InB3N4 (P-43m) by PBE+D3(BJ) -> hole eff. mass (directional harmonic avg.) 1.001 m_0
O3-NaCoO2 (R-3m) by DFT-r2SCAN -> hole eff. mass (directional harmonic avg.) 4.244 m_0